{"compound": "RhNbF8", "space_group": "P-1", "method": "r²SCAN+rVV10", "mean atomic volume [Å3/atom]": 14}
{"compound": "LaCoSi2", "space_group": "Cmcm", "method": "r2SCAN", "mean atomic volume [Å3/atom]": 18}
{"compound": "Y2Sc2ZrP3", "space_group": "P21/c", "method": "r²SCAN+rVV10", "mean atomic volume [Å3/atom]": 20}
{"compound": "PdRu2O4", "space_group": "P-1", "method": "r²SCAN+U", "mean atomic volume [Å3/atom]": 12}